Computed values

Hg1 Pb1 S1 Se1 [P3m1] | PBEsol | V/N: 31.1 Å³/atom
Pd2Sn3Pb [Pn-3m] | r2SCAN | formation energy from the elements: -0.30 eV per atom